| formula | symmetry | method | remark | result |
|---|---|---|---|---|
| LaAg4In | Cmmm | PET-OMat-S (machine-learned potential) | - | shear modulus (Hill average) 21.31 GPa; Young's modulus (Hill average) 57.73 GPa; Poisson's ratio (Hill average) 0.354; longitudinal speed of sound in a polycrystal 3.349 km/s; transverse speed of sound in a polycrystal 1.591 km/s; elastic Debye temperature 188.7 K |
| PdCu2Cd2 | R-3m | PET-OMat-S (machine-learned potential) | - | shear modulus (Hill average) 13.44 GPa; Young's modulus (Hill average) 38.59 GPa; elastic constant C11 154.9 GPa; elastic constant C12 86.19 GPa; elastic constant C13 76.17 GPa; elastic constant C33 124.9 GPa |
| tetragonal SnMn2YSi | I4mm | MACE-MPA-0 (machine-learned potential) | not the ground state | shear modulus (Hill average) 48.42 GPa; Young's modulus (Hill average) 121.0 GPa; elastic constant C11 111.7 GPa; elastic constant C12 66.88 GPa; elastic constant C13 57.02 GPa; elastic constant C33 141.5 GPa |
| hexagonal Ga3Pd2RhLa3 | P-62m | PET-OMAD-S (machine-learned potential) | - | shear modulus (Hill average) 25.53 GPa; Young's modulus (Hill average) 69.43 GPa; elastic constant C11 110.4 GPa; elastic constant C12 52.03 GPa; elastic constant C13 76.57 GPa; elastic constant C33 127.2 GPa |
| TiVF6 | I4/mmm | PET-OMat-S (machine-learned potential) | - | shear modulus (Hill average) 39.09 GPa; Young's modulus (Hill average) 100.5 GPa; highest zone-centre vibration of the computed cell 585.9 cm⁻¹; Poisson's ratio (Hill average) 0.285; longitudinal speed of sound in a polycrystal 6.815 km/s; transverse speed of sound in a polycrystal 3.736 km/s |
| triclinic GaCsBr6 | P1 | DFT (PBEsol) | - | shear modulus (Hill average) 2.10 GPa; Young's modulus (Hill average) 5.51 GPa; Poisson's ratio (Hill average) 0.312; longitudinal speed of sound in a polycrystal 1.456 km/s; transverse speed of sound in a polycrystal 0.760 km/s |
| tetragonal In3P2Sb | I4/mmm | MACE-MPA-0 (machine-learned potential) | - | shear modulus (Hill average) 27.14 GPa; Young's modulus (Hill average) 70.98 GPa; elastic constant C11 99.08 GPa; elastic constant C12 57.74 GPa; elastic constant C13 28.11 GPa; elastic constant C33 127.8 GPa |
| monoclinic CuYSTe | P21/c | PET-OMat-S (machine-learned potential) | - | shear modulus (Hill average) 27.55 GPa; Young's modulus (Hill average) 71.75 GPa; Poisson's ratio (Hill average) 0.302; longitudinal speed of sound in a polycrystal 4.059 km/s; transverse speed of sound in a polycrystal 2.161 km/s; elastic Debye temperature 256.7 K |
| tetragonal Rh4MnTi5 | P4/mmm | PET-OMat-S (machine-learned potential) | - | shear modulus (Hill average) 53.91 GPa; Young's modulus (Hill average) 147.1 GPa; elastic constant C11 265.6 GPa; elastic constant C12 114.2 GPa; elastic constant C13 160.3 GPa; elastic constant C33 228.4 GPa |
| cubic ZnNiGe6N6 | Fm-3m | PET-OMat-S (machine-learned potential) | - | shear modulus (Hill average) 5.78 GPa; Young's modulus (Hill average) 16.26 GPa; elastic constant C11 49.44 GPa; elastic constant C12 18.70 GPa; elastic constant C44 2.58 GPa; Poisson's ratio (Hill average) 0.406 |
| orthorhombic Sn3O4 | Pbam | r2SCAN meta-GGA | - | shear modulus (Hill average) 20.51 GPa; Young's modulus (Hill average) 53.62 GPa; Poisson's ratio (Hill average) 0.307; longitudinal speed of sound in a polycrystal 3.483 km/s; transverse speed of sound in a polycrystal 1.836 km/s |
| tetragonal Ti5AgCo4 | P4/mmm | r2SCAN meta-GGA | doubtful | shear modulus (Hill average) 70.87 GPa; Young's modulus (Hill average) 182.9 GPa; elastic constant C11 250.1 GPa; elastic constant C12 83.42 GPa; elastic constant C13 109.8 GPa; elastic constant C33 204.5 GPa |